| crystal | symmetry | system | method | result |
|---|---|---|---|---|
| hexagonal SnCuLa | #186 | on the lattice of LaAuSn | PBEsol+SOC | average DOS within approximately ±0.2 eV of the Fermi level 0.183 states/eV per atom |
| Hf4O2AsTe | P-6m2 | - | optB88-vdW | average DOS within approximately ±0.2 eV of the Fermi level 0.587 states/eV per atom |
| Cr2Mn3Al | P4/mmm | at 5 GPa | r2SCAN | average DOS within approximately ±0.2 eV of the Fermi level 0.491 states/eV per atom |
| tetragonal VTiCN | #99 | - | revTPSS | average DOS within approximately ±0.2 eV of the Fermi level 0.545 states/eV per atom |
| trigonal Ga₂Au₂CaSr | #164 | +1.5% uniaxial strain along [1-100] | r2SCAN | average DOS within approximately ±0.2 eV of the Fermi level 0.493 states/eV per atom; energy difference ΔE with respect to the unstrained lattice 1.657 meV/atom; uniaxial normal stress (compression negative) 1.540 GPa |
| trigonal Zr₃SSeTe₄ | #156 | +2% biaxial strain in the (0001) plane | rVV10 | average DOS within approximately ±0.2 eV of the Fermi level 0.201 states/eV per atom; energy difference ΔE with respect to the unstrained lattice 5.897 meV/atom; mean in-plane stress σ∥ (positive = tensile) 1.577 GPa |
| orthorhombic VZrC | #65 | - | HSE06 | average DOS within approximately ±0.2 eV of the Fermi level 0.454 states/eV per atom |
| rhombohedral MoCu₂Br₆ | #148 | +2.4% biaxial strain in the (0001) plane, other dimensions held | r2SCAN+D3(BJ) | average DOS within approximately ±0.2 eV of the Fermi level 0.618 states/eV per atom; spin polarization near the Fermi level 98.84 %; highest spin magnetic moment among all atomic sites 2.007 Bohr magnetons; energy difference ΔE with respect to the unstrained lattice 5.837 meV/atom; mean in-plane stress σ∥ (positive = tensile) 1.348 GPa |
| orthorhombic AlNi₂Y₂ | #71 | - | PBEsol | average DOS within approximately ±0.2 eV of the Fermi level 0.743 states/eV per atom |
| Heusler GaRu₂Nb | #225 | on the lattice of NbRu2Al | AM05+SOC | average DOS within approximately ±0.2 eV of the Fermi level 0.074 states/eV per atom |
| orthorhombic vanadium monosulfide | #62 | +2.25% shear strain between [001] and [100] | MS0 | average DOS within approximately ±0.2 eV of the Fermi level 0.806 states/eV per atom; energy difference ΔE with respect to the unstrained lattice 2.571 meV/atom; shear stress τ 2.677 GPa |
| rutile VO2 | P42/mnm | - | PBEsol+SOC | average DOS within approximately ±0.2 eV of the Fermi level 0.503 states/eV per atom; highest spin magnetic moment among all atomic sites 1.012 Bohr magnetons; maximum on-site orbital magnetic moment (absolute value) 0.021 Bohr magnetons |
| tetragonal CuMoTiHf | #99 | on the lattice of HfTiMoPd | r2SCAN | average DOS within approximately ±0.2 eV of the Fermi level 0.905 states/eV per atom; ⟨vF⟩ 3.601 10⁵ m/s |
| cubic Cu₃AsTe₄ | #215 | at 0.5 GPa | r2SCAN | average DOS within approximately ±0.2 eV of the Fermi level 0.420 states/eV per atom |
| NiInSn | I4/mmm | - | PBEsol | average DOS within approximately ±0.2 eV of the Fermi level 0.397 states/eV per atom; G_VRH 41.26 GPa; Young's modulus E in the Hill approximation 107.0 GPa; c11 140.8 GPa; c12 59.31 GPa; c13 49.66 GPa |
| rhombohedral GeSi₈C | #160 | +1% biaxial strain in the (10-10) plane | PBEsol | average DOS within approximately ±0.2 eV of the Fermi level 0.090 states/eV per atom; energy difference ΔE with respect to the unstrained lattice 2.312 meV/atom; mean in-plane stress σ∥ (positive = tensile) 2.009 GPa |